Within MACE-MPA-0+D3(BJ) (machine-learned potential), Ca2C4N4SeS3 [P1, #1] (remark: doubtful: the cell and its end members may not have kept one structure) is found to have an enthalpy of mixing ΔH_mix from the C2/c end members CaC2N2S2 and CaC2N2Se2 of 4.229 meV atom⁻¹.
CaC2N2SeS [P-1] was studied in BLYP (remark: doubtful: it includes the strain energy of another functional's geometry), where its enthalpy of mixing ΔH_mix from the C2/c end members CaC2N2S2 and CaC2N2Se2 equals -1.652 meV atom⁻¹.